Within transition-state theory on HSE06-D3(BJ)//r²SCAN+rVV10, H2 adsorbed on a full inhibitor layer of CF3COOH (bound by CF3COOH + NH2* → C2O2F3* + NH3; 3.4 per nm²) on NH2/NH-terminated amorphous Si3N4 (4.3 NH2/nm², 4.3 NH/nm²) (1.16 nm² cell) (remark: r2SCAN+rVV10 missed its lab check on layers' densities and losses; one patch of a glass that a learned potential made; the slab has a lower form) is found to have a Arrhenius activation energy of molecular desorption (250 °C) of 0.03 eV, a log10 of the rate constant of molecular desorption in s⁻¹ (150 °C) of 12.2, a log10 of the rate constant of molecular desorption in s⁻¹ (250 °C) of 12.3, a log10 of the rate constant of molecular desorption in s⁻¹ (350 °C) of 12.4 and a log10 of the rate constant of molecular desorption in s⁻¹ (450 °C) of 12.4. (cyclopentadienyl)tris(dimethylamido)hafnium adsorbed on a full inhibitor layer of bis(dimethylamino)dimethylsilane (bound by SiMe2(NMe2)2 + H* → SiC4H12N* + C2H7N; 1.7 per nm²), less one molecule per cell, on amorphous HfO2 with 6.7 OH/nm² (1.19 nm² cell) was studied in transition-state theory on r²SCAN+rVV10 (remark: not checked against measurements; one patch of a glass that a learned potential made; with estimated vibrations), where its Arrhenius activation energy of molecular desorption (250 °C) equals 1.32 eV, its log10 of the prefactor of molecular desorption in s⁻¹ (250 °C) equals 19.1, its log10 of the rate constant of molecular desorption in s⁻¹ (150 °C) equals 3.4, its log10 of the rate constant of molecular desorption in s⁻¹ (250 °C) equals 6.4 and its log10 of the rate constant of molecular desorption in s⁻¹ (350 °C) equals 8.4. Tricarbonyl(trimethylenemethane)ruthenium adsorbed on a full inhibitor layer of butanethiol (bound by BuSH → C4H9* + S* + ½ H2; 2.7 per nm²), less one molecule per cell, on clean W(110) (1.48 nm² cell) was studied in transition-state theory on rev-vdW-DF2//r²SCAN+rVV10 (remark: not checked against measurements; the inhibitors move aside, over an unknown barrier; with estimated vibrations), where its Arrhenius activation energy of molecular desorption (250 °C) equals 3.70 eV, its log10 of the rate constant of molecular desorption in s⁻¹ (150 °C) equals -23.9, its log10 of the rate constant of molecular desorption in s⁻¹ (250 °C) equals -15.4 and its log10 of the rate constant of molecular desorption in s⁻¹ (350 °C) equals -9.7. Within transition-state theory on ωB97M-V//r²SCAN+rVV10, bis(ethylbenzene)molybdenum adsorbed on a full inhibitor layer of bis(dimethylamino)dimethylsilane (bound by SiMe2(NMe2)2 + H* → SiC4H12N* + C2H7N; 2.1 per nm²), less one molecule per cell, on amorphous SiO2 with 4.1 OH/nm² (1.45 nm² cell) (remark: not checked against measurements; one patch of a glass that a learned potential made; the reference layer relaxed to a lower form; the slab has a lower form; with estimated vibrations) is found to have a Arrhenius activation energy of molecular desorption (250 °C) of 0.94 eV, a log10 of the rate constant of molecular desorption in s⁻¹ (150 °C) of 7.2, a log10 of the rate constant of molecular desorption in s⁻¹ (250 °C) of 9.4 and a log10 of the rate constant of molecular desorption in s⁻¹ (350 °C) of 10.8. 2,2,6,6-tetramethyl-3,5-heptanedione (enol) adsorbed on pristine (100) surface of TiN (1.78 nm² cell) was studied in transition-state theory on r²SCAN+rVV10 (remark: not checked against measurements), where its Arrhenius activation energy of molecular desorption (250 °C) equals 2.34 eV, its log10 of the prefactor of molecular desorption in s⁻¹ (250 °C) equals 19.7, its log10 of the rate constant of molecular desorption in s⁻¹ (150 °C) equals -8.2, its log10 of the rate constant of molecular desorption in s⁻¹ (250 °C) equals -2.8, its log10 of the rate constant of molecular desorption in s⁻¹ (350 °C) equals 0.8 and its log10 of the rate constant of molecular desorption in s⁻¹ (450 °C) equals 3.4. (cyclopentadienyl)tris(dimethylamido)hafnium adsorbed on a full inhibitor layer of CF3COOH (bound by CF3COOH → C2O2F3* + ½ H2; 6.3 per nm²) on clean Ru(0001) (1.57 nm² cell) was studied in transition-state theory on rev-vdW-DF2//r²SCAN+rVV10 (remark: not checked against measurements; the adsorbed precursor is ionized, so this holds only at about one per cell; with estimated vibrations), where its Arrhenius activation energy of molecular desorption (250 °C) equals 0.65 eV, its log10 of the rate constant of molecular desorption in s⁻¹ (150 °C) equals 11.3 and its log10 of the rate constant of molecular desorption in s⁻¹ (250 °C) equals 12.8. MoO2Cl2 adsorbed on a full inhibitor layer of phenol (bound by phenol + OH* → C6H5O* + H2O; 3.6 per nm²) on amorphous Al2O3 with 7.2 OH/nm² (1.11 nm² cell) was studied in transition-state theory on HSE06-D3(BJ)//r²SCAN+rVV10 (remark: not checked against measurements; one patch of a glass that a learned potential made; the slab has a lower form; with estimated vibrations), where its Arrhenius activation energy of molecular desorption (400 °C) equals 0.55 eV, its log10 of the rate constant of molecular desorption in s⁻¹ (250 °C) equals 11.1, its log10 of the rate constant of molecular desorption in s⁻¹ (400 °C) equals 12.3 and its log10 of the rate constant of molecular desorption in s⁻¹ (550 °C) equals 13.0.